{"compound": "bixbyite In2O3", "space_group": "Ia-3", "system": "Ru on In's site, charge +1, spin 1, on the In site with 6 O at a mean 2.18 Å, about Ci symmetry, nucleus: In with 6 O at 2.13 to 2.25 Å, 3.35 Å from the atom with the most spin, mean of 2 alike", "method": "DD-PBE0 on HSE06 geometries", "indium-115 quadrupole coupling constant eQV_zz/h [MHz]": 139, "∫(ρ↑ − ρ↓) dV over the atom's Voronoi cell [electrons]": 0.000}